Calculated properties

We ran PBEsol on the band of the twist of CH2 bonded to C and O (mixed with the rock of CH3 bonded to C; 3 modes per cell) at the reacting site after the step O-H* + Hf(OEt)4 → O-Hf(OEt)3* + EtOH on OH-terminated α-cristobalite SiO₂(101) with 4.9 single Si-OH groups per nm² (cell covering 1.6 square nanometres) (remark: not checked against measurements; the product may have lower forms; rough, from few k-points) and found that its in-plane IR intensity per cell (x + y) is 9.2 km/mol.